First-principles data

IrBiP (space group P21/c), electrons by r2SCAN + SOC (remark: The undoped crystal's own electrons and holes change the coefficient by 10 μV/K or more up to 10¹⁸ per cm³ at 300 K, up to 10¹⁹ at 600 K and up to 10²⁰ at 900 K, and the second set's often at heavier doping and lower temperature too. Those values, of which some even have their sign reversed, hang on the gap, and on giving electrons and holes the same relaxation time. r2SCAN usually makes a gap too narrow. HSE06 gives these bands a gap of 0.44 eV) → thermopower at 900 K for a doping level of 1e+18 cm⁻³ -9 uV/K, thermopower at 900 K for a doping level of 1e+19 cm⁻³ -39 uV/K, thermopower at 900 K for a doping level of 1e+20 cm⁻³ -183 uV/K, thermopower at 900 K for a doping level of 1e+21 cm⁻³ -102 uV/K
NaCl-type BrRb by r2SCAN+rVV10 → phonon free energy F_ph(50 K) 11 meV atom⁻¹, phonon free energy F_ph(100 K) 1 meV atom⁻¹, phonon free energy F_ph(200 K) -36 meV atom⁻¹, phonon free energy F_ph(298 K) -85 meV atom⁻¹, phonon free energy F_ph(600 K) -279 meV atom⁻¹, phonon free energy F_ph(1000 K) -598 meV atom⁻¹